According to HSE06, CsNa₂TlCl₆ (cesium sodium thallium chloride) [R3] has a calculated band gap of 3.39 eV.

According to r2SCAN, La₃GdO₄Br₄ [P4mm] has a largest spin moment within a sphere of 6.87 μB.

According to r²SCAN+U, BaCaWF₇ (barium calcium tungsten fluoride) [P2₁/c] has a volume of 15.2 Å³/atom.

According to r2SCAN, V₃Ni₅ intermetallic [Cmmm] has an energy of formation of -0.15 eV/atom.